{"compound": "BaTiSe3", "space_group": "P63/mmc", "system": "r2SCAN structure", "method": "LAK", "remark": "without dispersion, so weakly bound layers or chains may lie too far apart; its Fermi surface is small, so slight doping could change this greatly", "ρ₀λ product along a (constant mean free path approximation) [×10⁻¹⁶ Ω m²]": 229, "ρ₀λ product along c (constant mean free path approximation) [×10⁻¹⁶ Ω m²]": 115, "ρλ product (constant mean free path, from the direction-averaged conductivity) [×10⁻¹⁶ Ω m²]": 172}
{"compound": "surface decomposition of Al(CH3)2Cl* to Al(CH3)2* + Cl* on the Al termination of Al3Ta(110)", "method": "rev-vdW-DF2", "remark": "this method missed its lab check; the saddle is mainly another motion than the bond's breaking", "intrinsic activation energy of the surface step, from the adsorbed reactant [eV]": 0.57, "ETS relative to the gas-phase reactant [eV]": -0.94}
{"compound": "cation-codoped polar orthorhombic Hf0.5Zr0.5O2 containing In (3.12% of cation sites) and Ta (3.12% of cation sites)", "system": "stress-free, one quasi-random Hf15Zr15InTaO64 cell, uniform polarization reversal through the tetragonal structure", "method": "r²SCAN+rVV10", "remark": "not checked against measurements", "activation barrier for ferroelectric switching [meV per formula unit]": 61.4, "reaction energy of polarization switching, E_final − E_initial, without dopant rearrangement [meV per formula unit]": -0.2, "Psp (half the switching charge along c) [μC cm⁻²]": 53.6}
{"compound": "amorphous SiO2 with 4.1 Si-CH3 per nm²", "system": "band of the antisymmetric C-H stretch of CH3 bonded to Si (11 modes per cell), 1.5 nm² cell", "method": "GGA-PBEsol", "remark": "such values missed their lab check in r2SCAN+rVV10; one small patch, and a learned potential made the glass", "ω_harm (intensity-weighted mean) [cm⁻¹]": 3066}
{"compound": "wurtzite GaN with Lu on 16.7% of the cation sites", "system": "(0001) film at +3% biaxial strain, one quasi-random Ga40Lu8N48 cell, lowest unconstrained path found for polarization reversal in 48 formula units", "method": "GGA-PBEsol", "remark": "not checked against measurements", "activation barrier for ferroelectric switching [meV per formula unit]": 75.3}
{"compound": "bare Cu(111)", "system": "reaction [C6H4N3]* + HfCp(NMe2)3 → NMe2* + [C6H4N3]Hf(C5H5)(NMe2)2* (HfCp(NMe2)3 = (cyclopentadienyl)tris(dimethylamido)hafnium) at a full inhibitor layer of benzotriazole (bound by benzotriazole → C6H4N3* + ½ H2; 4.7 per nm²), 1.48 nm² cell, gas at 10 Pa", "method": "transition-state theory on rev-vdW-DF2//r²SCAN+rVV10", "remark": "not checked against measurements; a structure isn't fully relaxed; a surface atom is drawn up, over an unknown barrier; from a constrained structure, not a true saddle; the final products' energy is unknown; with estimated vibrations", "log10(r_net / s⁻¹) per site at 150 °C, competing reactions neglected": -81.5, "log10(r_net / s⁻¹) per site at 250 °C, competing reactions neglected": -66.9, "log10(r_net / s⁻¹) per site at 350 °C, competing reactions neglected": -57.1}
{"compound": "NiGe", "space_group": "Pnma", "system": "[010](101) slip, between atomic planes 1.47 Å apart, axes b < a < c", "method": "PBEsol on r²SCAN geometries", "remark": "not checked against measurements", "unstable SFE with out-of-plane relaxation only [mJ/m²]": 1308}
{"compound": "amorphous In-Ga-Zn oxide (In:Ga:Zn = 3:1:1)", "system": "O atom (bonded to 2 In and 2 Zn; 3.57 Å from the defect) at an O vacancy holding two H (charge 0; as two H on metals; the missing O was bonded to 1 In and 3 Zn; nearest metals Zn at 1.9 Å, Zn at 2.1 Å, In at 2.1 Å, Zn at 2.8 Å and Zn at 3.3 Å)", "method": "LAK on r²SCAN geometries", "remark": "such values missed their lab check; a learned potential made the glass", "¹⁷O QCC (C_Q) [MHz]": -1.53}
{"compound": "the gas-phase reaction Al(CH3)3 + B(OH)(OSiH3)2 → Al(OB(OSiH3)2)(CH3)2 + CH4", "system": "second reactant: a molecular model of boron's hydroxyl; surface modeled: silica", "method": "ωB97M-V//ωB97X-D3(BJ)", "κ_Eck at 100 °C for the highest-lying TS": 1, "κ_Eck at 200 °C for the highest-lying TS": 1, "κ_Eck at 300 °C for the highest-lying TS": 1, "κ_Eck at 400 °C for the highest-lying TS": 1}
{"compound": "TaN", "space_group": "P-6m2", "system": "unsupported Ø 0.46 nm nanowire with [10-10] axial orientation, made, 8 atoms per repeat, as Ta4N4, 300 K, current along the wire", "method": "PBEsol + non-self-consistent spin-orbit coupling on rescaled r²SCAN geometries", "remark": "not checked against measurements; partly reconstructed from the ideal cut", "Sharvin conductance at a Fermi-level offset of -0.2 eV [G₀]": 0.0185, "Sharvin conductance at a Fermi-level offset of -0.1 eV [G₀]": 0.0004, "Sharvin conductance at a Fermi-level offset of +0.1 eV [G₀]": 0.0009, "Sharvin conductance at a Fermi-level offset of +0.2 eV [G₀]": 0.0418}
{"compound": "gas-phase reaction [SnF4]2 → 2 SnF4", "method": "a collision-limit estimate on r²SCAN-D4//PBE0-D3(BJ)", "remark": "not checked against measurements", "log10 of the upper limit to the high-pressure-limit rate constant (s⁻¹) at 200 °C": 8.3, "log10 of the upper limit to the high-pressure-limit rate constant (s⁻¹) at 300 °C": 9.9, "log10 of the upper limit to the high-pressure-limit rate constant (s⁻¹) at 400 °C": 11.1}
{"compound": "In-Ga-Zn oxide (amorphous, 2:1:1 metal atomic ratio)", "system": "O atom (bonded to 2 In, 1 Ga and 1 Zn; 3.25 Å from the defect) at an O vacancy holding one H (charge -1; as H on metal; the missing O was bonded to 3 In and 1 Zn; nearest metals Ga at 1.6 Å, In at 1.7 Å, In at 2.4 Å, Zn at 3.0 Å and In at 3.6 Å)", "method": "r²SCAN", "remark": "not checked against measurements; a learned potential made the glass; metals trap two of the electrons, and in HSE06 such forms are almost never as stable as charge +1; without the cell's charged background, about 0.2 eV higher per unit of positive charge; with the core hole its sign may differ", "initial-state O 1s core-level binding energy shift relative to the O average in the defect-free film [eV]": -0.05, "ΔEB(O 1s, initial state) with respect to the same site in the defect-free cell [eV]": -0.15}